[DFT-r2SCAN] Mg5STe4 in R3m: theoretical band gap = 2.49 eV
[AM05] cubic ZrAg3KSe4 in P-43m, no. 215, +0.8% uniaxial strain along [110]: theoretical smallest direct gap = 1.799 eV
[DFT-PBEsol] tetragonal SnHgCuLiS4 in I-4, no. 82: elastic constant C13 = 45.19 GPa, elastic constant C33 = 65.15 GPa, elastic constant C44 = 28.05 GPa, Poisson's ratio (Hill average) = 0.335, longitudinal speed of sound in a polycrystal = 4.006 km/s, transverse speed of sound in a polycrystal = 1.997 km/s
[PET-OMat-S (machine-learned potential)] monoclinic Fe9Ge in C2/m, no. 12: bulk modulus = 139 GPa
[DFT (LDA)] monoclinic LiNaH4O2BrI in Pm, no. 6: theoretical band gap = 3.79 eV
[r2SCAN+rVV10] trigonal MoNbSSe3 in P3m1, no. 156 (remark: doubtful: it includes the strain energy of another functional's geometry): energy of formation = -0.94 eV per atom
[PET-OMat-S (machine-learned potential)] rhombohedral In7P2As3Sb2 in R3m, no. 160, -1.5% uniaxial strain along [1-100]: lowest optical phonon at the zone centre (negative if imaginary) = 21.51 cm⁻¹
[DFT-r2SCAN] wulfenite (lead(II) molybdate) in I41/a, no. 88, at 12 GPa: lowest optical phonon at the zone centre (negative if imaginary) = 64.07 cm⁻¹, mean lattice thermal conductivity at 300 K = 3.006 W/(m K), lattice thermal conductivity across the c axis at 300 K = 3.222 W/(m K), lattice thermal conductivity along the c axis at 300 K = 2.573 W/(m K), mean lattice thermal conductivity at 300 K with a single isotope of each element = 3.014 W/(m K) [lab value: PbMoO4 (I41/a) at ambient pressure: thermal conductivity 1.5 W/(m K) (along c); PbMoO4 (scheelite, I41/a) at ambient pressure: thermal conductivity 1.5 W/(m K) (single crystal, 298 K)]
[DFT (LDA)] monoclinic WMn2 in C2/m, no. 12: density of states within about 0.2 eV of the Fermi level = 1.263 states/eV per atom, spin polarisation near the Fermi level = 43.67 %, largest spin moment on one atom = 1.528 μB
[SevenNet-0 (machine-learned potential)] tetragonal CaSr3H8 in I4/mmm, no. 139: bulk modulus = 35 GPa
[DFT-PBEsol] rhombohedral Rh2BaSi in R-3m, no. 166: elastic constant C13 = 40.96 GPa, elastic constant C33 = 100.5 GPa, elastic constant C44 = 11.69 GPa, Drude plasma energy (mean over directions) = 3.700 eV, Drude plasma energy (in the basal plane) = 3.919 eV, Drude plasma energy (along c) = 3.215 eV
[DFT-PBEsol] tetragonal NiLaGe3 in I4mm, no. 107: volume = 18.3 Å³ per atom